Calculated properties

GaAl₃P₄ in No. 215, Wᵢ center, an ordered alloy | G0W0@r²SCAN + r²SCAN relaxation energies (remark: a lower state may be missing; spin-orbit coupling matters here, and is left out; less sure for a partly filled d or f shell; not converged with the cell's size; not checked against measurements) | (+1/0) defect level above the top of the valence band 1.39 eV
hexagonal gallium nitride, V_Ga–O_N complex, net spin 1 μB at charge +1 and 2 μB at charge 0 | hybrid DFT (HSE06) (remark: the spin is unsure; may be a broken-symmetry spin state) | (+1/0) defect level above the top of the valence band 0.85 eV | (+1/0) defect level below the bottom of the conduction band 2.36 eV
Al₇BN₈ in No. 8, Feᵢ center, an ordered alloy | r²SCAN with HSE06 band edges (remark: a lower state may be missing; less sure for a partly filled d or f shell; the host's gap may be too narrow) | (+2/+1) defect level above the top of the valence band 1.85 eV | (+2/+1) defect level below the bottom of the conduction band 3.23 eV | (+1/0) defect level above the top of the valence band 2.76 eV | (+1/0) defect level below the bottom of the conduction band 2.33 eV | (0/-1) defect level above the top of the valence band 4.23 eV | (0/-1) defect level below the bottom of the conduction band 0.85 eV
alpha-quartz silica, Hᵢ–Al_Si complex, net spin 0 μB at charge 0 and 1 μB at charge -1 | HISS (remark: one charge is never the lowest (negative U); this method missed its lab check) | (0/-1) defect level above the top of the valence band 8.02 eV | (0/-1) defect level below the bottom of the conduction band 0.96 eV